DFT results

rev-vdW-DF2 gives a sheet of monoclinic CrNbS2Se2 in P2/m, monoclinic (2 ML) a mean distance to the nearest neighbour of 2.429 Å, a height between the outermost atoms of 9.331 Å and a mean spacing of the layers of 5.981 Å. DFT (LDA) gives rhombohedral In4AlP3As2 (11-20) in R3m, rhombohedral (thickness t = 6.2 Å) a mean distance to the nearest neighbour of 2.483 Å, a distance between the film's outermost nuclei of 4.811 Å and a shortest distance between two atoms of 2.339 Å. DFT-PBEsol predicts that D019 Ni3Sn (0001) (thickness t = 6.3 Å) has a mean distance to the nearest neighbour of 2.524 Å, a distance between the film's outermost nuclei of 4.504 Å and a shortest distance between two atoms of 2.499 Å. DFT-PBEsol predicts that tetragonal MoGeSi (110) in I4mm, tetragonal (thickness t = 11.5 Å) has a mean distance to the nearest neighbour of 2.567 Å, a distance between the film's outermost nuclei of 9.379 Å and a shortest distance between two atoms of 2.498 Å. DFT-PBEsol gives rhombohedral platinum telluride PtTe (10-11) in R-3m, rhombohedral (thickness t = 6.8 Å) a mean distance to the nearest neighbour of 2.586 Å, a distance between the film's outermost nuclei of 4.923 Å and a shortest distance between two atoms of 2.547 Å. DFT-PBEsol gives hexagonal RbTiPBr2 (11-20) in P-6m2, hexagonal (thickness t = 6.3 Å) a mean distance to the nearest neighbour of 2.619 Å, a distance between the film's outermost nuclei of 6.059 Å and a shortest distance between two atoms of 2.243 Å. PBE+D3(BJ) gives a sheet of monoclinic InGaSeTe in Cm, monoclinic (3 ML) a mean distance to the nearest neighbour of 2.595 Å, a height between the outermost atoms of 22.68 Å and a mean spacing of the layers of 8.524 Å. PBE+D3(BJ) gives a sheet of rhombohedral MoAsI in R3m, rhombohedral (2 ML) a mean distance to the nearest neighbour of 2.632 Å, a height between the outermost atoms of 10.01 Å and a mean spacing of the layers of 6.417 Å. DFT-PBEsol predicts that orthorhombic Hf3ZrCN (010) in Amm2, orthorhombic (thickness t = 15.1 Å) has a mean distance to the nearest neighbour of 2.219 Å, a distance between the film's outermost nuclei of 14.12 Å and a shortest distance between two atoms of 2.174 Å. DFT-PBEsol gives a sheet of Ge4H (outermost H replaced by F) a mean distance to the nearest neighbour of 2.168 Å, a height between the outermost atoms of 13.98 Å and a distance from a replaced site to the nearest atom of the rest of the film of 1.749 Å. DFT (LDA) predicts that cubic yttrium hexaboride (111) in Pm-3m, cubic (thickness t = 9.3 Å) has a mean distance to the nearest neighbour of 1.777 Å, a distance between the film's outermost nuclei of 7.716 Å and a shortest distance between two atoms of 1.593 Å. DFT (LDA) gives the (100) surface of PrFe2GaSb in I4mm (8.2 Å film) (remark: doubtful) a mean distance to the nearest neighbour of 2.416 Å, a distance between the film's outermost nuclei of 7.686 Å and a shortest distance between two atoms of 2.297 Å. DFT-PBEsol predicts that the (010) surface of wolframite-type ScTaO4 in P2/c (11.4 Å film) has a mean distance to the nearest neighbour of 1.933 Å, a distance between the film's outermost nuclei of 10.07 Å and a shortest distance between two atoms of 1.871 Å. DFT-PBEsol gives orthorhombic PtNiGeSi (100) in Pmn21, orthorhombic (thickness t = 7.1 Å) a mean distance to the nearest neighbour of 2.329 Å, a distance between the film's outermost nuclei of 5.459 Å and a shortest distance between two atoms of 2.255 Å. DFT-PBEsol predicts that orthorhombic tantalum sulfide Ta2S5 (010) in Pmmn, orthorhombic (thickness t = 22.5 Å) has a mean distance to the nearest neighbour of 2.266 Å, a distance between the film's outermost nuclei of 20.59 Å and a shortest distance between two atoms of 2.160 Å. DFT-PBE gives orthorhombic Al3B2P5 (100) in Imm2, orthorhombic (thickness t = 7.2 Å) a mean distance to the nearest neighbour of 2.112 Å, a distance between the film's outermost nuclei of 6.418 Å and a shortest distance between two atoms of 1.932 Å. rev-vdW-DF2 predicts that a sheet of trigonal Sc2Ge2S5 in P-3m1, trigonal (1L) has a mean distance to the nearest neighbour of 2.598 Å, a height between the outermost atoms of 12.16 Å and a lattice constant a of 3.762 Å. PBE+D3(BJ) gives a sheet of Bi2Te3-type diindium tritelluride (2 ML) a mean distance to the nearest neighbour of 2.936 Å, a height between the outermost atoms of 16.28 Å and a mean spacing of the layers of 9.372 Å. DFT-PBE gives tetragonal titanium tungsten oxide TiWO4 (100) in P-421m, tetragonal (thickness t = 9.6 Å) a mean distance to the nearest neighbour of 1.899 Å, a distance between the film's outermost nuclei of 9.575 Å and a shortest distance between two atoms of 1.831 Å. DFT-PBEsol gives the (010) surface of CoNiGeSi in P21/m (4.9 Å film) a mean distance to the nearest neighbour of 2.249 Å, a distance between the film's outermost nuclei of 3.214 Å and a shortest distance between two atoms of 2.213 Å. DFT-r2SCAN predicts that fcc lanthanum metal (001) (thickness t = 12.8 Å) has a mean distance to the nearest neighbour of 3.595 Å, a distance between the film's outermost nuclei of 9.986 Å and a shortest distance between two atoms of 3.570 Å. DFT-PBEsol gives 15R-zinc(II) sulfide (11-20) in R3m, rhombohedral (thickness t = 3.8 Å) a mean distance to the nearest neighbour of 2.236 Å, a distance between the film's outermost nuclei of 2.237 Å and a shortest distance between two atoms of 2.235 Å. DFT-PBE predicts that rock-salt hafnium mononitride (001) (thickness t = 4.5 Å) has a mean distance to the nearest neighbour of 2.250 Å, a distance between the film's outermost nuclei of 2.378 Å and a shortest distance between two atoms of 2.250 Å. DFT-PBEsol predicts that monoclinic rubidium indium bromide RbInBr4 (010) in P21/c, monoclinic (thickness t = 10.8 Å) has a mean distance to the nearest neighbour of 2.688 Å, a distance between the film's outermost nuclei of 11.85 Å and a shortest distance between two atoms of 2.463 Å.